Simulation summary

compound, case, functional, remark, IR intensity per cell from the dynamic dipole normal to the surface [km/mol]
amorphous SiO₂ with a surface OH density of 4.1 nm⁻², "band of the rock of CH3 bonded to N (mixed with the rock of CH3 bonded to C; the lower in wavenumber of 2 such; 4 modes per cell) at the reacting site before the step O-H* + O-Hf(NEtMe)3* → (O)2Hf(NEtMe)2* + HNEtMe (earlier: Hf(NEtMe)4 binds at O-H and loses NEtMe as HNEtMe), cell area 1.5 nm²", rev-vdW-DF2, "not checked against measurements; one small patch, and a learned potential made the glass", 1.0